crystal & symmetry & method & remark & formation energy per atom [eV/atom] \\
\hline
Pb6SnS7 & R-3 & DFT (LDA) & - & -0.60 \\
HfNb2VN4 & P3m1 & PET-OMat-S (machine-learned potential) & - & -1.19 \\
Au2 Nb1 Ta3 & Fmm2, No. 42 & MACE-MPA-0 (machine-learned potential) & doubtful: it relaxed to a cell whose proportions differ from the given one's by over 8% & 0.12 \\
Y2NiGe3 & P6/mmm & BEEF-vdW & doubtful: it includes the strain energy of another functional's geometry & -0.70 \\